{"formula": "2H-NbS2", "sg": "P63/mmc", "case": "La substituting for Nb, 1 in 8", "xc": "MS-B86bl", "remark": "doubtful: it includes the strain energy of another functional's geometry", "ΔE_sub [eV]": 0.9}
{"formula": "Fe4 Ti1 Zn1", "sg": "#216", "case": "silver atom occupying a zinc lattice site, 1 out of 4", "xc": "r²SCAN", "remark": "doubtful", "ΔE_sub [eV]": 0.4}
{"formula": "pyrite-type lead(IV) oxide", "case": "niobium atom occupying a lead lattice site, 1 out of 16", "xc": "r²SCAN", "ΔE_sub [eV]": -7.1}
{"formula": "A15 triniobium aluminide", "case": "chromium atom occupying a niobium lattice site, 1 out of 24", "xc": "PBEsol", "ΔE_sub [eV]": 0.6}
{"formula": "ordered In₀.₂₅Ga₀.₅Al₀.₂₅Se", "sg": "#156", "case": "lead atom occupying an aluminum lattice site (next to 1 In and 3 Se), 1 out of 6", "xc": "r2SCAN+D3(BJ)", "ΔE_sub [eV]": 1.7}
{"formula": "In3Ga2Al3As8", "sg": "Cm", "case": "Se substituting for As (site 4 of 8), 1 in 24", "xc": "PET-OMat-S+D3(BJ) (machine-learned potential)", "ΔE_sub [eV]": -0.1}
{"formula": "L12 Pt₃In", "case": "vanadium atom occupying an indium lattice site, 1 out of 8", "xc": "r²SCAN", "ΔE_sub [eV]": -0.6}
{"formula": "Y3Cu8Ga", "sg": "Cm", "case": "Ta substituting for Y (next to 12 Cu, 1 Ga and 3 Y), 1 in 9", "xc": "PBEsol", "ΔE_sub [eV]": 1.8}
{"formula": "Zn₂TiO₄ (zinc orthotitanate)", "sg": "#95", "case": "gallium atom occupying a titanium lattice site, 1 out of 4", "xc": "HSE06", "remark": "doubtful: it includes the strain energy of another functional's geometry", "ΔE_sub [eV]": 6.4}
{"formula": "Rh3 Sc2 Y1", "sg": "#123", "case": "iridium atom occupying a rhodium lattice site (13-fold site), 1 out of 12", "xc": "LDA", "remark": "doubtful: it includes the strain energy of another functional's geometry", "ΔE_sub [eV]": 0.0}
{"formula": "beta-Mn-type Mo₃Al₂C", "case": "tin atom occupying an aluminum lattice site, 1 out of 16", "xc": "r²SCAN", "ΔE_sub [eV]": 1.4}
{"formula": "Co2 Ti3", "sg": "#123", "case": "iridium atom occupying a cobalt lattice site (13-fold site), 1 out of 16", "xc": "PBEsol", "ΔE_sub [eV]": -1.0}
{"formula": "As1 Cr1 Ti1", "sg": "#189", "case": "phosphorus atom occupying an arsenic lattice site (next to 6 Cr and 3 Ti), 1 out of 9", "xc": "PBEsol", "ΔE_sub [eV]": -1.6}
{"formula": "stannite CZTSe", "case": "lithium atom occupying a tin lattice site, 1 out of 4", "xc": "vdW-DF-cx", "remark": "doubtful: it includes the strain energy of another functional's geometry", "ΔE_sub [eV]": 0.0}
{"formula": "La8As3P3N", "sg": "R-3m", "case": "Se substituting for P, 1 in 6", "xc": "r2SCAN+D3(BJ)-ATM", "ΔE_sub [eV]": -1.1}
{"formula": "Cs4 O4 Rh1", "sg": "#87", "case": "fluorine atom occupying an oxygen lattice site, 1 out of 16", "xc": "optPBE-vdW", "remark": "not the ground state; doubtful: it includes the strain energy of another functional's geometry", "ΔE_sub [eV]": -2.3}
{"formula": "In5 Rh1", "sg": "#51", "case": "silver atom occupying an indium lattice site (site 1 of 4), 1 out of 20", "xc": "MACE-MPA-0 (machine-learned potential)", "ΔE_sub [eV]": 0.1}
{"formula": "AlB2-type yttrium diboride", "case": "titanium atom occupying an yttrium lattice site, 1 out of 8", "xc": "r2SCAN+D3(BJ)-ATM+SOC", "ΔE_sub [eV]": -0.4}
{"formula": "Al1 Ga4 In1 P6", "sg": "#25", "case": "silicon atom occupying a gallium lattice site (site 2 of 4), 1 out of 8", "xc": "HSE06", "remark": "doubtful: it includes the strain energy of another functional's geometry", "ΔE_sub [eV]": 1.8}
{"formula": "Cr1 Pd5 Te1", "sg": "#123", "case": "phosphorus atom occupying a tellurium lattice site, 1 out of 4", "xc": "r2SCAN+rVV10", "remark": "not the ground state; doubtful: it includes the strain energy of another functional's geometry", "ΔE_sub [eV]": -0.5}
{"formula": "cubic magnesium nitride", "case": "cobalt atom occupying a magnesium lattice site, 1 out of 24", "xc": "HSE06", "ΔE_sub [eV]": 1.2}
{"formula": "As2 In4 N1 P1", "sg": "#25", "case": "aluminum atom occupying an indium lattice site (next to 1 N), 1 out of 16", "xc": "r2SCAN+D3(BJ)-ATM", "ΔE_sub [eV]": -1.0}
{"formula": "Nb3 S4", "sg": "#176", "case": "gadolinium atom occupying a niobium lattice site, 1 out of 12", "xc": "HSE06", "ΔE_sub [eV]": -0.9}
{"formula": "La3Co2Ge4", "sg": "C2/m", "case": "Si substituting for Ge (3-fold site), 1 in 12", "xc": "LDA", "remark": "doubtful: it includes the strain energy of another functional's geometry", "ΔE_sub [eV]": -0.1}
{"formula": "B2 ruthenium aluminide", "case": "rhenium atom occupying an aluminum lattice site, 1 out of 16", "xc": "PBEsol", "ΔE_sub [eV]": 0.9}
{"formula": "Mg1 Ni4 O8", "sg": "#166", "case": "selenium atom occupying an oxygen lattice site (3-fold site), 1 out of 16", "xc": "WC", "remark": "not the ground state; doubtful: it includes the strain energy of another functional's geometry", "ΔE_sub [eV]": 1.4}
{"formula": "Cs2 Mg1 Sn1 Te4", "sg": "#121", "case": "barium atom occupying a cesium lattice site, 1 out of 8", "xc": "HSE06", "ΔE_sub [eV]": -0.5}
{"formula": "Al1 Na1 Si1", "sg": "#129", "case": "zinc atom occupying a silicon lattice site, 1 out of 8", "xc": "LAK", "remark": "doubtful: it includes the strain energy of another functional's geometry", "ΔE_sub [eV]": 1.0}
{"formula": "ordered Ga₀.₆Al₀.₄P₀.₈Sb₀.₂", "sg": "#8", "case": "magnesium atom occupying an aluminum lattice site (next to 4 P), 1 out of 6", "xc": "PBEsol", "ΔE_sub [eV]": 0.5}
{"formula": "orthorhombic CZGS", "case": "iridium atom occupying a zinc lattice site, 1 out of 4", "xc": "HSE06", "ΔE_sub [eV]": 3.3}
{"formula": "CoCuSn4", "sg": "P4/mmm", "case": "Mn substituting for Cu, 1 in 4", "xc": "LDA", "remark": "doubtful: it includes the strain energy of another functional's geometry", "ΔE_sub [eV]": 0.7}
{"formula": "Fe1 Pt9 Rh2", "sg": "#123", "case": "manganese atom occupying an iron lattice site, 1 out of 4", "xc": "MACE-MPA-0 (machine-learned potential)", "ΔE_sub [eV]": -0.6}